| crystal | space group | system | expt. | method | remark | result |
|---|---|---|---|---|---|---|
| CHCHC(CCH)CHC(ads) on Ru(10-15) | - | - | - | RPBE//rev-vdW-DF2 | the same calculation in rev-vdW-DF2 missed its lab check | energy of formation from CH4(g) and H2(g) 8.90 eV |
| gaseous TiI2⁻ | - | quartet, anion of: titanium diiodide | - | r²SCAN-D4//ωB97X-D3(BJ) | a ground state's spin is unsure | electronic energy of the doublet relative to the quartet 0.43 eV |
| hydroxylated monoclinic HfO2(-111), with 2.3 terminal OH and 2.3 bridging OH per nm² | - | C atom (bonded to 2 O and C) of intact adsorbed EtCOOH, coverage 0.76 per nm² | - | r²SCAN+rVV10 | at best metastable, as a reacted form is lower | shortest C–O bond 1.25 Å; longest C-O bond distance 1.28 Å; length of the C–C bond 1.50 Å; Δz above the uppermost heavy atom of the adsorbate-free surface 1.5 Å |
| free-standing puckered GeS ML with Cl at one S site | - | - | - | r²SCAN+rVV10 | the same atoms are lower as another defect; not checked against measurements | neutral formation energy from Cl2 gas and α-S 0.55 eV |
| interstitial O2 in a-InGaZnO4 (cooling rate 270 K/ps) | - | site: beside a void, form at q = 0: triplet O2, metal bonds: none on either O | - | r2SCAN | a learned potential made the glass; not checked against measurements, and a related check on crystals missed; one site in one model; includes a lasting rearrangement of the glass | correlation energy U 0.15 eV |
| lone Mo adatom on two epitaxial Cu monolayers strained to the in-plane lattice of the underlying Rh(111) | - | - | - | transition-state theory on PBEsol | not checked against measurements; the adatom is metastable, as it's lower once it enters or rearranges the surface; a lower route may have been missed; functionals disagree on its spin; the added element's arrangement is assumed | rate constant k_hop(25 °C) per path, easiest direction 7e+10 s⁻¹; rate constant k_hop(100 °C) per path, easiest direction 1.8e+11 s⁻¹ |
| an O vacancy with added S near the interface of amorphous Al2O3 on amorphous InGa3Zn2O8 | - | 0.3 Å into the amorphous InGa3Zn2O8 from interface 1 | - | HSE06 | one site in one model; this method missed its lab check | isotropic hyperfine coupling constant A_iso of the 33S nucleus with the most spin density, charge state +3 16.7 MHz |
| a-SiO2 with an OH site density of 4.1 sites/nm² | - | reaction O-H* + Hf(NMe2)4 → O-Hf(NMe2)3* + HNMe2 (Hf(NMe2)4 = tetrakis(dimethylamido)hafnium) at a full inhibitor layer of trimethoxy(phenyl)silane (bound by SiPh(OMe)3 + H* → SiC8H11O2* + CH4O; 2.1 per nm²), less one molecule per cell,, A = 1.45 nm², P = 10 Pa | - | transition-state theory on rev-vdW-DF2//r²SCAN+rVV10 | not checked against measurements; one patch of a glass that a learned potential made; the reference layer relaxed to a lower form; the slab has a lower form; with estimated vibrations | −kB d ln k_des/d(1/T) of the gaseous product at 250 °C 0.48 eV; decadic logarithm of the rate constant for release of the gaseous product from the surface in s⁻¹ at 250 °C 11.3 |
| gaseous Zn(NHtBu) | - | name: (tert-butylamido)zinc | - | binary-encounter-Bethe (BEB) theory on Hartree-Fock orbitals with an ωB97M-V threshold | not checked against measurements | maximum total electron-impact ionization cross section 16.0 Å²; electron energy at which the ionization cross section peaks 76 eV |
| reaction SnH3(NH2)(g) → SnH2(NH2)(g) + H(g) | - | - | - | CCSD(T)//ωB97X-D3(BJ) | not checked against measurements | bond dissociation energy at 0 K 3.12 eV |
| gas-phase reaction In(acac)3 + HF → InF(acac)2 + Hacac | - | acac: acetylacetonato | - | PBE0-D3(BJ) | - | transition-state imaginary wavenumber (magnitude) 125 cm^-1; r‡(F···H), breaking 1.201 Å; r‡(In···O), breaking 2.791 Å; RTS(O-H) for bond formation 1.124 Å; RTS(In-F) for bond formation 2.175 Å |
| NH2* → NH* + H* on the Al-terminated θ-CuAl2(001) surface | - | - | - | r²SCAN+rVV10//rev-vdW-DF2 | the same calculation in rev-vdW-DF2 missed its lab check | ETS − EIS, with the adsorbed reactant as initial state 1.42 eV |
| the aqueous cleavage of the Sn-O bond of Sn(OH)3-OSn(OH)3 (a cluster model of SnO2) by acid hydrolysis with H3O⁺ | - | 6 further explicit waters, etchant at 1 mol/L, hydrolysis | - | ωB97M-V/SMD//B3LYP-D4 | this method missed its lab check; includes the metal's uptake of water; the metal may hold too few waters; forms with a further bridge, which can be much lower, were left out | ΔGRC relative to isolated reactants (T = 25 °C) -92.6 kJ/mol; relative Gibbs free energy of the Sn–O cleavage TS at 25 °C (separated reactants = 0) -50.0 kJ/mol; relative Gibbs energy of the post-reaction complex (25 °C, separated reactants as zero) -50.3 kJ/mol |
| rhombohedral Ni9Ti2Zr | R-3m | geometry optimized at the r²SCAN level | - | PBEsol + Boltzmann transport with a constant relaxation time | the same calculation in r2SCAN missed its lab check on Hall coefficients for a constant mean free path; the mean Hall coefficient's sign depends on the scattering that is assumed; so anisotropic that a polycrystal's value can lie far from the mean | ordinary RH at 295 K (H ∥ a, low-field limit, negative if electron-like) -0.141 ×10⁻¹⁰ m³/C; weak-field ordinary Hall constant at 295 K for a c-axis field (positive if hole-like) 45.9 ×10⁻¹⁰ m³/C; directional mean of the ordinary Hall coefficient for ωcτ ≪ 1 at 295 K (RH < 0 for electrons) 15.2 ×10⁻¹⁰ m³/C |
| reaction Cu(hfac)2* → Cu(hfac)* + hfac* on Cu(111) | - | hfac: hexafluoroacetylacetonate | - | rev-vdW-DF2 | - | d(Cu–O) at the transition state for the bond being cleaved 2.46 Å; imaginary frequency of the transition state (magnitude, rigid slab) 44 cm^-1; net adsorbate charge at the transition state from Bader analysis -1.02 e; ΔZPE‡ (forward) 0.00 eV |
| N2(a) → 2 N(a) step on a CoSi2(111) slab with Si termination | - | - | - | r²SCAN+rVV10//rev-vdW-DF2 | not checked against measurements; the surface itself rearranges | ΔE of reaction with adsorbates at infinite separation 0.64 eV |
| tetragonal AlTi | P4/mmm | - | AlTi (L10 (γ), P4/mmm): formation enthalpy = -75.3 kJ/mol (298 K) | RPBE on rescaled r²SCAN geometries | run without spin, though r2SCAN would give the crystal moments | enthalpy of formation -0.40 eV/atom |
| gas-phase ion-pair formation e⁻ + SnMeEt → SnMe⁺ + C2H5⁻ + e⁻ | - | - | - | PBE0-D3(BJ)//ωB97X-D3(BJ) | not checked against measurements | Eth (thermochemical, 0 K) 9.25 eV |
| CF on an isolated monolayer of MoS2 | - | molecularly adsorbed at 0.72 per nm² | - | r²SCAN+rVV10 | - | shortest C_ads–S_surf bond distance 1.85 Å; largest change in carbon-fluorine bond length on adsorption 0.051 Å |
| isolated Al⁰–Kr⁰ atom pair | - | lowest electronic state found, classical scattering, repulsive part of the potential, Al projectile on a stationary Kr target, lab-frame energy | - | scalar-relativistic r²SCAN | not checked against measurements | nuclear stopping cross-section Sn(E) at E = 132 eV 185 eV Å²; nuclear stopping cross-section Sn(E) at E = 397 eV 300 eV Å²; nuclear stopping cross-section Sn(E) at E = 1322 eV 487 eV Å²; nuclear stopping cross-section Sn(E) at E = 3966 eV 667 eV Å² |
| dissociative electron capture by gaseous WBr4 to give WBr3⁻ and atomic bromine | - | - | - | ωB97M-V//ωB97X-D3(BJ) | not checked against measurements | Eth (thermochemical, 0 K) 1.03 eV |
| an isolated pair of neutral Cu and As atoms | - | lowest electronic state found, positive if the As end is positive | - | scalar-relativistic r²SCAN | - | permanent dipole moment (PDM) at R = 2 Å -2.25 D |
| reaction Ir(cod)(Cp)* → Ir(cyclo[CCH2CH2CHCHCH2CH2CH])(Cp)* + H* on Ir(211) | - | cod: 1,5-cyclooctadiene | - | harmonic transition-state theory on RPBE//rev-vdW-DF2 | - | log10(kf/s⁻¹) at 200 °C 9.7; log10(kf/s⁻¹) at 300 °C 10.2; log10(kf/s⁻¹) at 400 °C 10.5; lg(k_rev/s⁻¹) at 300 °C, site-normalised, unit coverages -11.2; log10 of the probability of reaction per surface impingement from the gas at 300 °C -9.1 |
| grain boundary diffusion of Ge along the Σ7 (321)[-111] symmetric tilt boundary in fcc Au | - | - | - | r2SCAN | this method missed its lab check | Em of the substitutional Ge–Au vacancy pair along [-111] 0.44 eV; Em of the substitutional Ge–Au vacancy pair along [1-45] 0.44 eV |
| H_i at the SiO2/GaN interface for both polarities of GaN | - | in the amorphous SiO2 layer adjoining the N face of GaN, (000-1), 0.1 Å away from interface 2, the +1 charge state binding to 1 N, the -1 state to 1 Si | - | HSE06 | one site in one model; a metastable level; the H stays a proton, with its electrons on the stack's own atoms; this method missed its lab check | 0/-1 CTL relative to the GaN VBM 2.75 eV; trap depth below the GaN conduction band edge, 0/-1 transition 0.46 eV; defect level (0/-1) above EV of a-SiO2 3.80 eV; thermodynamic transition level (0/-1), energy below the conduction band minimum of amorphous SiO2 3.67 eV |
| SiO2 on Si(001) | - | Si atom (bonded to 1 F at 1.59 Å, 1 O at 1.62 Å and 2 Si at 2.32 to 2.33 Å; bonded to the added F; 1.3 Å into the Si from the interface) at a Si dangling bond (backed by two Si and one O) with added F (charge 0; 0.7 Å into the Si from the interface) in a stack | - | r²SCAN ΔSCF on HSE06 geometries | atoms' shifts narrowly missed their lab check; one small model of the interface; the frozen core made Si's shifts 12% too large in test molecules | Si 2p binding energy shift with respect to the same atom without the defect 0.83 eV |
| isolated Sn atom on suspended pristine bilayer SiO2 (hexagonal) | - | - | - | HSE06+rVV10 on r²SCAN+rVV10 geometries | the same calculation in r2SCAN+rVV10 missed its lab check | maximum binding energy over all sites, relative to the free atom (positive = bound) 0.28 eV; relative energy of the permeation transition state (reference: isolated atom) 1.43 eV |
| 2H-WSe2 | P63/mmc | interstitial F, with the pure elements as reservoirs | - | rev-vdW-DF2 with HSE06 band edges | a lower state may be missing; not checked against measurements | formation energy ΔEf with the Fermi level at the center of the bandgap -1.48 eV; thermodynamically stable charge state at EF = E_VBM + Eg/2 -1 e |
| amorphous oxide with a metal composition of In:Ga:Zn = 1:1:2 | - | 10 O atoms (those within 4 Å of the defect) at an O vacancy (charge 0; the missing O was bonded to 1 Ga and 2 Zn; nearest metals Ga at 1.5 Å, Zn at 1.6 Å, Zn at 2.0 Å, Zn at 3.5 Å and Zn at 3.6 Å) | - | r2SCAN | not checked against measurements; a learned potential made the glass | mean O 1s ΔBE (initial state, same atoms, defective minus defect-free) 0.01 eV |
| diamond cubic Si | Fd-3m | Sc on Si's site, net spin 1 μB at charge 0 and 0 μB at charge -1 | - | DD-r²SCAN | other motions may carry the capture; from an extrapolated curve; such barriers missed their lab check, and real ones can be far lower | Marcus barrier for conduction-band electron capture by the 0 charge state 0.37 eV |
| Si-terminated TaSi2(10-12) with one Ta atom 0.8 Å below the surface replaced by Zn | - | Zn shifts off the site during geometry optimization | - | rev-vdW-DF2 | - | Zn z-coordinate relative to the top atoms of the clean slab (positive towards vacuum) 0.55 Å; Zn displacement from the ideal lattice site 1.99 Å; shortest Zn–Si distance 2.41 Å; shortest Zn–Ta distance 2.74 Å; net charge on zinc (Bader partitioning) 0.16 e; maximum displacement of the host atoms 0.85 Å |
| crystalline InGaZnO4 (R3m) at a substitutional Nb doping level of 3.1×10²¹/cm³ (Zn-site fraction 25%) | - | periodically doped crystal, Ga and Zn segregated by layer, neutral dopants, cell held at the pristine r2SCAN size and shape, no spin-orbit interaction | - | r2SCAN | not checked against measurements | rms electron–impurity matrix element times supercell volume at momentum transfer 1.12 Å⁻¹, 2.69 eV from the band edge 20 eV Å³ |